Simulation summary

LAK on r²SCAN geometries run on a-In–Ga–Zn–O with cation ratio In:Ga:Zn = 1:3:2, O atom (bonded to 2 Ga and 1 Zn; 2.87 Å from the defect) at an O vacancy holding one H (charge +1; as H on metal; the missing O was bonded to 1 In, 1 Ga and 2 Zn; nearest metals Ga at 1.7 Å, Zn at 2.1 Å, Zn at 2.3 Å, In at 2.8 Å and Ga at 3.5 Å) (remark: such values missed their lab check; a learned potential made the glass) finished: ¹⁷O QCC (C_Q) = 3.79 MHz
rev-vdW-DF2 run on α-cristobalite SiO2(101) with 4.9 single silanols per nm², band of the Mo-N stretch of N bonded to C and Mo (mixed with the rock of CH3 bonded to C; C-N stretch of N bonded to C and Mo; one mode per cell) at the reacting site after the step O-H* + Mo(NtBu)2(NMe2)2 → O-Mo(NtBu)2(NMe2)* + HNMe2, 1.6 nm² cell (remark: such values missed their lab check in r2SCAN+rVV10; the product may have lower forms) finished: harmonic wavenumber = 1087 1/cm